Calculated properties

r2SCAN run on monoclinic Be2LiF5 (space group C2, monoclinic) finished: mass density = 2.31 g/cm3, ΔE vs. competing phases = 63 meV atom⁻¹, cohesive energy of the solid = 5.06 eV atom⁻¹
r2SCAN run on Ti2N2IBr (space group Pmm2) finished: mass density = 4.50 g/cm3, ΔE vs. competing phases = 6 meV atom⁻¹, cohesive energy of the solid = 5.07 eV atom⁻¹
r2SCAN run on monoclinic AgSb2Se3Br (space group P21/m, monoclinic) finished: mass density = 5.46 g/cm3, ΔE vs. competing phases = 36 meV atom⁻¹, cohesive energy of the solid = 2.72 eV atom⁻¹
r2SCAN run on Mg2Pd5CdPb2 (space group P4mm) finished: mass density = 10.30 g/cm3, ΔE vs. competing phases = 65 meV atom⁻¹, cohesive energy of the solid = 3.50 eV atom⁻¹, DOS at the Fermi level = 0.37 per eV per atom